BaSnSb₂ [I4̄2d], temperature: 300, bands: hse06, doping: 20
functional: Boltzmann transport with scattering in proportion to the density of states (r2SCAN's bands fitted to HSE06's, with spin-orbit coupling)
n-type Seebeck coefficient S (n = 10²⁰ cm⁻³, T = 300 K, scattering rate ∝ DOS): -3 μV K⁻¹
Seebeck coefficient α at 300 K for 10²⁰ cm⁻³ hole doping with relaxation time τ ∝ 1/DOS: 12 μV K⁻¹